| Crystal | Space group | Case | Method | Remark | Result | experiment |
|---|---|---|---|---|---|---|
| 3R-tungsten disulfide | No. 160 | atomically thin sheet, 2 layers thick | HSE06@PBE | - | computed Eg^dir 2.389 eV | bulk WS2 (3R, R3m): smallest direct gap 2.06 eV (77 K, A exciton transition energy, exciton binding not added) |
| InGaSe2 | No. 164 | neutral interstitial hydrogen atom (H_{i}), periodic cell with 32 atoms | r2SCAN+D3(BJ) | doubtful: the moment doesn't fit the electron count, so bands are partly filled on this k-mesh | computed maximum bandgap in the neighbourhood of the Fermi energy 0.533 eV; computed HOMO-LUMO gap 0.000 eV | - |
| aluminum antimonide | - | - | B3PW91 | - | computed bandgap energy 2.28 eV | band gap 1.6 eV (zincblende, 0 K) |
| (110)-oriented Mg2SSe surface | No. 123 | 13.3 Å thick film | r2SCAN+rVV10 | - | CBM depth below vacuum 2.80 eV | - |
| GaAlAs2 | No. 156 | neutral arsenic vacancy (VAs) (site 5 of 6), periodic cell with 36 atoms | HSEsol | - | computed HOMO-LUMO gap 0.000 eV | - |
| beta-Ge3N4 | P63/m | neutral N vacancy (site 2 of 2), 28-atom cell, N-rich | SevenNet-l3i5 (machine-learned potential) | - | defect formation enthalpy ΔHf 2.10 eV | - |
| potassium tetrachloropalladate(II) | No. 123 | neutral palladium vacancy (VPd), (001)-oriented, in-plane biaxial strain of +0.75%, supercell size 28 atoms | vdW-DF-cx | - | net magnetic moment of the simulation cell (spin only) 2 μB; maximum spin magnetic moment on a single atom 0.317 μB | - |
| CdMnO2 | No. 12 | - | LDA | - | maximum spin magnetic moment on a single atom 4.618 μB | - |
| carbon | - | substitutional phosphorus dopant (PC) in a sheet, 1 of 54 replaced | PBE | doubtful | substitutional energy 2.75 eV | - |
| (010)-oriented Al4PAs3 surface | No. 8 | 9.9 Å thick film | PBE0@PBE | - | computed bandgap energy 3.02 eV | - |
| InGa2Al2As5 | No. 8 | - | PBE+D3(BJ) | - | computed bandgap energy 0.49 eV | - |
| potassium sulfide | No. 225 | - | HSE06@PBE | - | computed Eg^dir 3.842 eV | - |
| FeNiB2 | No. 31 | - | PBEsol | - | lattice parameter along the a axis 3.071 Å; length of lattice vector b 5.096 Å; c lattice constant 3.931 Å; mass per unit volume 7.351 g/cm^3; ⟨dNN⟩ 1.959 Å; shortest interatomic distance d_min 1.852 Å | - |
| bulk Janus 2H-MoSSe | - | phosphorus substituting for sulfur (PS), 1-in-8 doping, with +1.5% equibiaxial strain parallel to (0001) | optB88-vdW | doubtful: it includes the strain energy of another functional's geometry | substitutional energy 1.76 eV | - |
| (11-20)-oriented wurtzite aluminum arsenide surface | No. 186 | 16.2 Å thick film | MS2 | - | valence band maximum below the vacuum level 5.59 eV | AlAs (F-43m): ionisation energy 6 eV |
| Hf2GeSi3N8 | Pm | - | PET-MAD-S 1.6+D3(BJ) (machine-learned potential) | - | highest Gamma-point phonon wavenumber of the calculated cell 1029 cm-1 | - |
| HfSi5C6 | No. 6 | boron substituting for carbon (BC) (site 2 of 6), 1 of 12 replaced | PBEsol | doubtful: it includes the strain energy of another functional's geometry | substitutional energy 1.74 eV | - |
| (100)-oriented InGa2P2As surface | No. 44 | 8.1 Å thick film | PBE | - | CBM depth below vacuum 3.87 eV | - |
| (11-20)-oriented Hg4ZnTe5 surface | No. 160 | 4.5 Å thick film | PBEsol | - | valence band maximum below the vacuum level 5.09 eV | - |
| silica | - | film with its surfaces parallel to the (0001) planes, about 9 Å thick, with selenium in place of the outermost oxygen | PBEsol | - | ⟨dNN⟩ 1.681 Å; height difference Δz between the highest and lowest atoms 10.02 Å; minimum distance d_min from a substitution site to any atom in the rest of the slab 2.074 Å | - |
| (10-10)-oriented titanium monosulfide surface | No. 194 | 5.6 Å thick film | PBE+rVV10L | - | average DOS within approximately ±0.2 eV of the Fermi level 0.631 states/eV per atom | - |
| TiSiC2 | P3m1 | neutral C-on-Si antisite (site 2 of 2), 32-atom cell, from the pure elements | WC | doubtful: it includes the strain energy of another functional's geometry | defect formation enthalpy ΔHf 4.61 eV | - |
| TaMoCo3Ni3 | No. 38 | neutral cobalt antisite on the molybdenum site (CoMo), periodic cell with 32 atoms | PBEsol | - | average nearest-neighbor outward relaxation at the defect site -0.019 Å; maximum atomic displacement in the host lattice 0.028 Å | - |
| Ga2InPAs2 | I-4m2 | - | PBEsol | - | mean atomic volume 23.5 Å^3/atom | - |